At the LDA level, Cr2Co2SiGe (P-6m2) (1 + 1 superlattice) (remark: doubtful) shows an atomic volume of 11 Å^3/atom.

According to r²SCAN-L, NaAgCdSeS (#156) (3:3 superlattice) has an atomic volume of 23 Å^3/atom.

According to LDA, Ta₂WFe (#123) has a bulk modulus of 263 GPa.

According to HSE06, MgZn₃Hg₂TeSSe₄ (#8) (1:1 superlattice) has an average distance from S to its 4 nearest neighbors of 2.481 Å and an average distance from Te to its 4 nearest neighbors of 2.709 Å.

At the HSE06 level, MgZn₃Hg₂S₂Se₄ (#8) shows an average distance from S to its 4 nearest neighbors of 2.473 Å.

According to PBEsol, L10 NiFe (P4/mmm) has an E_form of -0.1 eV per atom.

According to r²SCAN+D3(BJ), LuScH₂Br₄ (#187) (1:1 superlattice) has a ρ_calc of 5.582 g/cc, an average distance from each atom to its closest neighbor of 2.464 Å, a length of lattice vector a of 3.656 Å, a lattice parameter c of 13.91 Å, an average distance from Lu to its 3 nearest neighbors of 2.111 Å and an average distance from Sc to its 3 nearest neighbors of 2.111 Å.

At the rSCAN level, beta-Ti₃Au (#223) shows an electronic DOS in a window of about ±0.4 eV centered on the Fermi energy of 1.006 states/eV per atom.